Calculated properties

At the r2SCAN+rVV10 level, a surface Ni atom (bonded to 4 Si, and to C of the adsorbate; 0.2 Å above the adsorbate-free surface's top heavy atom) beside reacted Cr(CO)6 (split into C5CrO5 (on Ni and Si) and CO (on Ni)) on bare NiSi(010), in the setting Pnma, whose b is the shortest axis (coverage 0.89 per nm²) (remark: the thin slab distorts; the surface is metastable, as it has a lower form; other products may be lower) shows a d_min(Ni–Si) of 2.27 angstrom, a length of the longest nickel–silicon bond of 2.38 angstrom and a Ni–C bond length to the adsorbate of 1.79 angstrom.